compound	space group	case	functional	result	experimental value
orthorhombic Ba3Te4	Immm, no. 71	-	PBE	ρ_calc 5.05 g/cm^3; energy above the convex hull of competing phases 96 meV per atom; atomization energy per atom 3.65 eV atom⁻¹	-
trigonal PdV5	P-3m1, no. 164	without spin polarization	PBE	ρ_calc 7.31 g/cm^3; atomization energy per atom 5.15 eV atom⁻¹; D(EF) 1.04 per eV per atom	-
monoclinic silver diphosphide	P2_1/c, no. 14	-	r²SCAN+rVV10	ρ_calc 5.04 g/cm^3; energy above the convex hull of competing phases -4 meV per atom; atomization energy per atom 3.46 eV atom⁻¹	density 5.01 g/cm³
cubic ordered Ga0.5Al0.5F2	F-43m, no. 216	-	PBE	ρ_calc 1.27 g/cm^3; energy above the convex hull of competing phases 134 meV per atom; atomization energy per atom 4.57 eV atom⁻¹	-
orthorhombic FeKMnSe2	Pmn2_1, no. 31	-	r2SCAN	ρ_calc 4.50 g/cm^3; energy above the convex hull of competing phases 132 meV per atom; atomization energy per atom 3.59 eV atom⁻¹	-
tetragonal Fe2O9RhSr3	P4/mmm, no. 123	-	r2SCAN	ρ_calc 5.93 g/cm^3; energy above the convex hull of competing phases 19 meV per atom; atomization energy per atom 5.17 eV atom⁻¹; D(EF) 0.18 per eV per atom	-
Cs2CaMgBi2	Pccm	-	r²SCAN+rVV10	ρ_calc 5.06 g/cm^3; atomization energy per atom 2.56 eV atom⁻¹	-
tetragonal Cl5CsSn2	I4/mcm, no. 140	-	r2SCAN	ρ_calc 3.59 g/cm^3; energy above the convex hull of competing phases -9 meV per atom; atomization energy per atom 3.19 eV atom⁻¹	-